DFT results

DFT (LDA) run on rock-salt MgO with 5 Be for Mg in 16 formula units, one quasi-random cell, stress-free, space group P1, pseudocubic axes a ≤ b ≤ c, single domain at 0 K and fixed strain (remark: the same calculation in r2SCAN+rVV10 missed its lab check; r2SCAN+rVV10 misses the rise in permittivity seen in real (Be,Mg)O films) finished: mean static permittivity = 10.9, static permittivity along a = 12.8, static permittivity along b = 9.43, static permittivity along c = 10.5
DFT (PBEsol) run on Ca-substituted polar orthorhombic HfO₂ with Ca on 3.12% of cation sites and 1.56% of the O sites vacant to compensate it, (001) film at +3% biaxial strain, one quasi-random Hf31CaO63 cell (remark: not checked against measurements) finished: mean static permittivity (at fixed strain) = 27.0, static permittivity normal to the film (at fixed strain) = 27.9, mean optical permittivity = 5.04, static permittivity along the long axis a (at fixed strain) = 21.8, static permittivity along b (at fixed strain) = 31.4, static permittivity along the polar axis c (at fixed strain) = 27.9